Computed values

surface obtained by adsorbing 10.0 HF per nm² on bare a-HfO2, 1.20 nm² slab cell; r²SCAN+rVV10 (remark: a rebuilt layer, which a real surface needn't reach; one patch of a glass that a learned potential made); mean Bader charge (added F bonded to 1 Hf) -0.75 e; mean F-Hf bond length (added F bonded to 1 Hf) 2.012 Å